Simulation summary

According to DFT (PBE), Al2Ga2P3As in Amm2, no. 38 (superlattice with 1/1 periodicity) (remark: doubtful) has a me* of 0.19 m0.